DFT results

Compound  Symmetry  Method  Volume [Å³ per atom]
Mg<sub>3</sub>STe<sub>5</sub>Zn<sub>3</sub>  P3m1  PBEsol+D3(BJ)  28.4
Ba<sub>2</sub>O<sub>6</sub>SnZr  P4/mmm  DFT (PBE)  14.9